DFT results

Calculations on a neutral Y vacancy in LaYNiCu (Amm2) (24-atom cell) with DFT-HSE06 yield a density of states within about 0.4 eV of the Fermi energy of 0.646 states/eV per atom.
With r²SCAN+rVV10, we obtain for a Ni_Fe center in tetragonal WFeCo₂ (P4/mmm, #123) (1 in 8) a density of states within about 0.4 eV of the Fermi energy of 0.750 states/eV per atom.
Calculations on a neutral Ta-on-Ru antisite (next to 10 Ru and 2 Ta) in TaRu5 (C2/c) (36-atom cell) with DFT-PBEsol yield a density of states within about 0.4 eV of the Fermi energy of 0.970 states/eV per atom.
With DFT-r2SCAN, we obtain for a neutral Vac_Mn center in orthorhombic Mn₂PdAu₃ (Cmmm, #65) (36-atom cell) a density of states within about 0.4 eV of the Fermi energy of 0.358 states/eV per atom, a spin polarization around the Fermi energy of -1.38 %, a total magnetization of the cell of 4.564 μ_B and a highest spin magnetic moment among all atomic sites of 4.415 μ_B.